First-principles data

At the r2SCAN level, a neutral vacancy on the O sublattice in β-thulium disilicate (remark: 4f moments left out) shows a change of the net moment by a vacancy of 0.00 μB.